First-principles data

formula & space group & system & functional & cell volume per atom [A^3/atom] \\
\hline
Sr$_2$Cu$_{0.25}$Pd$_{0.75}$O$_3$ & Immm & random-alloy phase & r2SCAN & 15 \\
CuGa0.125B0.875Se2 & I-42d & random alloy & r2SCAN & 17 \\
GaTe0.636S0.364 & P63/mmc & random alloy & r2SCAN+rVV10 & 28 \\
Ge1 Mo1 O4 & I4$_1$md & - & r2SCAN & 10 \\
Ba5 Bi2 O11 & C2 & - & r2SCAN & 17 \\
anti-Ruddlesden-Popper Sr$_4$P$_2$O & I4/mmm & - & r2SCAN+rVV10 & 26 \\
Ti$_{0.5}$Nb$_{0.5}$C & Fm$\bar{3}$m & random-alloy phase & r2SCAN & 11 \\
C3 Sc4 & I$\bar{4}$3d & - & r2SCAN & 13 \\
Ag6 Co1 F12 & R$\bar{3}$ & - & r2SCAN & 14 \\
Br1 Fe1 H1 O1 & C2/m & - & r2SCAN+U+rVV10 & 15 \\
IrSb$_{2.25}$As$_{0.75}$ & Im$\bar{3}$ & random-alloy phase & r2SCAN & 24 \\
Bi1 Pt1 Zr1 & I4/mmm & - & r2SCAN+rVV10 & 24 \\